When a Sc atom occupying a C lattice site (ScC) in β-silicon carbide (1×10²⁰ cm⁻³ defects in the +1 charge state, Sc displaced on relaxation into an interstitial–vacancy-like pair, without phonon–carrier scattering) is calculated with HSE06 (partly with r2SCAN force constants) + T-matrix and Boltzmann transport (remark: the same calculation in r2SCAN missed its lab check on dopants that give free carriers; the defect's scattering is probably a little low; may not be converged in the phonon mesh; from a small supercell, whose images affect the defect strongly), the drop in κ_lat at T = 300 K is 63 % and the Δ(1/κ) at 300 K is 3.2 m K/kW.